DFT results

## amorphous InGaZnO4, O atom (bonded to 3 In and 1 Ga; 2.98 Å from the defect) at an O vacancy holding one H (charge +1; as H on metal; the missing O was bonded to 1 In, 1 Ga and 1 Zn; nearest metals In at 1.9 Å, Ga at 2.3 Å, Zn at 2.4 Å, In at 2.8 Å and In at 3.4 Å)
LAK on r²SCAN geometries results
remark: such values missed their lab check; a learned potential made the glass; the sign means little, as η is near 1
nuclear quadrupole coupling constant C_Q of ¹⁷O: 3.44 MHz

## amorphous SiO2 with 4.1 OH per nm², MoO2Br2 adsorbed, 1.45 nm² cell
transition-state theory on ωB97M-V//r²SCAN+rVV10 results
remark: not checked against measurements; one patch of a glass that a learned potential made; the slab has a lower form
Arrhenius activation energy of molecular desorption at 250 °C: 0.75 eV
base-10 logarithm of the rate constant for desorption of the intact molecule in s⁻¹ at 150 °C: 8.8
base-10 logarithm of the rate constant for desorption of the intact molecule in s⁻¹ at 250 °C: 10.6
base-10 logarithm of the rate constant for desorption of the intact molecule in s⁻¹ at 350 °C: 11.7
base-10 logarithm of the rate constant for desorption of the intact molecule in s⁻¹ at 450 °C: 12.5

## one fluorine atom incorporated on the silicon sublattice in the outermost plane of the silicon-terminated (021) face of ZrSi2, axes c < a < b, F relaxes off the site
r²SCAN+rVV10 on rescaled rev-vdW-DF2 geometries results
remark: the same calculation in rev-vdW-DF2 missed its lab check on pure metals
substitution energy of F for Si (F referenced to gas-phase HF minus ½ H2, Si to solid Si): -1.85 eV
segregation energy ΔE_seg referenced to a like site 5.6 Å beneath the surface (negative values favour this site): -2.88 eV

## amorphous In-Zn oxide (In:Zn = 1:2), Zn atom (neighbours O at 1.85, 1.88 and 1.95 Å; nearest metal Zn at 2.90 Å; 2.43 Å from the defect) at an O vacancy (charge +2; the missing O was bonded to 2 In and 2 Zn; nearest metals In at 2.2 Å, Zn at 2.3 Å, Zn at 2.4 Å, In at 2.6 Å and Zn at 3.4 Å)
DFT (r2SCAN) results
remark: not checked against measurements; a learned potential made the glass; includes a lasting rearrangement of the glass; without the cell's charged background, about 0.2 eV higher per unit of positive charge; with the core hole its sign may differ
ΔEB(Zn 1s, initial state) with respect to the pristine-film Zn average: 1.38 eV
change in the atom's initial-state Zn 1s binding energy on introducing the defect: 1.10 eV

## beta-silicon nitride, substitutional gold on the silicon site, net spin 1 μB at charge 0 and 0 μB at charge -1
r²SCAN + one-dimensional multiphonon theory with HSE06 coupling results
remark: the spin is unsure; from an extrapolated curve; near or past the s-wave limit, so it only shows fast capture; depends on where the coupling is taken; such values missed their lab check badly, and real capture can be far faster
direct nonradiative multiphonon hole capture cross section at T = 300 K, initial charge state -1: 1.3e-13 cm²

## BN (boron nitride) in F-43m, #216, substitutional magnesium on the boron site, charge -1
DFT (r2SCAN) results
off-centre shift of magnesium relative to the lattice site: 0.00 Å

## HfCp2Me2 adsorbed on bare α-MoO3(010), coverage 0.77 per nm², reacted: its Hf on 1 O, rearranged, and in the adsorbate 1 Hf-C bond opened and 1 Hf-H and 1 C-C bonds formed
r²SCAN+rVV10 results
remark: not checked against measurements; electrons probably enter the slab's conduction band, so it's sensitive to the cell and method; other products may be lower
reactive adsorption energy relative to the gas-phase molecule (negative = exothermic): -3.30 eV

## TiAl in P4/mmm
DFT (r2SCAN) results
remark: run without spin, though r2SCAN would give the crystal moments
E_f: -0.45 eV per atom
experiment: TiAl (δ): formation enthalpy -73.9 kJ/mol

## otherwise hydrogen-covered (110) surface of silicon, reaction Si2H5* + H* → SiH2* + SiH4(g) (elimination from an adsorbed fragment; the group's SiH3 leaves with the other site's H, and its Si atom bonds to that site) at two bonded surface atoms (Ge-Si2H5 and Ge-H), 1.25 nm² cell
r²SCAN+rVV10 results
remark: its k-points omit Γ, so the gap may be too wide
theoretical thin-slab band gap including surface states before the reaction: 2.04 eV
theoretical transition-state bandgap of the thin slab with surface states included: 0.70 eV
theoretical thin-slab band gap including surface states after the reaction and removal of any gaseous product: 1.76 eV

## RhAl (rhodium aluminide) in Pm-3m, #221, freestanding 1.94-nm-thick (100)-oriented thin film, 13 atomic layers, both faces Al-terminated, 300 K, current along [010]
DFT (r2SCAN) results
remark: not checked against measurements; magnetic here, unlike the bulk, perhaps spuriously
ballistic conductance divided by width (Gb/W): 14.2 G₀/nm
conductance per unit cross-section in the ballistic limit: 0.567 ×10¹⁵ S/m²
Sharvin conductance per unit area relative to the bulk value: 1.21
conductivity ratio σ/σ_bulk assuming equal, constant relaxation times: 1.02
majority-spin fraction of the ballistic conductance: 65 %

## SiF2CH3* → SiFCH3* + F* on Mo(110)
harmonic transition-state theory on r²SCAN+rVV10//rev-vdW-DF2 results
remark: the same calculation in rev-vdW-DF2 missed its lab check on barriers
log₁₀ of the forward rate constant kf (s⁻¹) at 200 °C: 7.1
log₁₀ of the forward rate constant kf (s⁻¹) at 300 °C: 8.1
log₁₀ of the forward rate constant kf (s⁻¹) at 400 °C: 8.9
log10 of the backward rate constant in site⁻¹ s⁻¹ at 300 °C and unit coverages: 9.3

## Al2O3-on-GaN heterostructure with (0001) substrate orientation, O atom (bonded to 2 Al at 1.80 to 1.81 Å and 1 Ga at 2.05 Å; 1.5 Å from the defect's centre; 0.8 Å into the amorphous Al2O3 from the interface at the Ga face (0001) of GaN) at an O vacancy (charge +2; 0.8 Å into the amorphous Al2O3 from the interface at the Ga face (0001) of GaN) in a stack
hybrid DFT (HSE06) results
remark: one small model of the interface; the glass has partly ordered; includes a wider rearrangement of the stack
q_IAO(O) in the ground state: -0.85 e